Calculated properties

At the HSE06 level, the fluorine–fluorine complex (F_i–F_O) in monoclinic GaInO4Zn in No. 10 (Ga and Zn ordered in rows, charge +2, spin 1, on the O site with 2 Ga and 2 Zn at a mean 1.99 Å, about C1 symmetry, nucleus: Ga with 5 O at 1.87 to 2.07 Å, 1.94 Å from the atom with the most spin) (remark: the defect's images may have set the spin's place; the isotropic part lacks core polarization) shows a ⁶⁹Ga isotropic hyperfine coupling of -35.9 MHz and a ⁶⁹Ga anisotropic hyperfine parameter b (A∥ = a + 2b) of 0.41 MHz.

According to harmonic transition-state theory on rev-vdW-DF2, the elementary step BN(CH3)2* + * → N(CH3)2* + B* on Mo(111) (remark: this method missed its lab check on barriers; a lower minimum than the products' lies just after the saddle) has a log10 of the reverse rate coefficient in s⁻¹ per surface site at 300 °C, for unit coverages of the reacting species of 4.9.

At the rev-vdW-DF2//r2SCAN+rVV10 level, the reaction O-H* + Ru(PhEt)(Et-chd) → O-Ru(PhEt)(Et-chd·H)* (Ru(PhEt)(Et-chd) = (1-ethyl-1,4-cyclohexadiene)(ethylbenzene)ruthenium) at a full inhibitor layer of bis(dimethylamino)dimethylsilane (bound by SiMe2(NMe2)2 + H* → SiC4H12N* + C2H7N; 2.1 per nm²), less one molecule per cell, on a-SiO2 slab with 4.1 surface OH per nm² (in-plane cell area 1.45 nm²) (remark: not checked against measurements; one patch of a glass that a learned potential made; the reference layer relaxed to a lower form; the slab has a lower form) shows a reaction energy to the adsorbed products, relative to the separated reactants of 0.14 eV.

At the ωB97M-V//ωB97X-D3(BJ) level, the gas-phase dissociative ionization e⁻ + Si(vinyl)F3 → Si(vinyl)F2⁺ + F + 2 e⁻ (remark: not checked against measurements) shows a thermodynamic energy threshold E_thr at 0 K of 14.36 eV.

According to PBEsol, the step along [1-210] (that of faces tilted towards (10-10)) on the (10-11) surface of Ru in P63/mmc (unreconstructed, terrace ending in a close pair of planes, one layer high, from the vicinal (30-32) surface with terraces 13.4 Å wide, second lowest-energy edge termination in PBEsol, whose least coordinated atom is Ru with 6 neighbours) (remark: such dipoles came out smaller than the few measured ones) has a step dipole moment per repeat unit (positive when it reduces the work function) of 0.297 D.

At the rev-vdW-DF2 level, the reaction N(CH3)2* + NH3* → HN(CH3)2* + NH2* on Mo/N-terminated β-Mo2N(001) (remark: this method missed its lab check; the program warned about an electronic state) shows an activation energy relative to the separately adsorbed reactants of 0.15 eV.

According to rev-vdW-DF2//r2SCAN+rVV10, NF3 on NH2/H-terminated Si(100)-(2×1), one of each per dimer, with the NH2 groups all on one side of the dimer row (coverage 0.85 per nm², reacted: split into N (on Si) and 3 × F (on Si), 3 F-N bonds opened) (remark: not checked against measurements; other products may be lower) has an energy change on reactive adsorption of the gas-phase molecule (negative if exothermic) of -10.47 eV.

At the rev-vdW-DF2 level, c-[CH2CH2CH2CH2CH2CH2] adsorbed on Mo3Si(110) with Si termination (remark: this method missed its lab check) shows an adsorbate binding energy (negative = attractive) of -0.53 eV and an energy of formation from CH4(g) and H2(g) of 3.28 eV.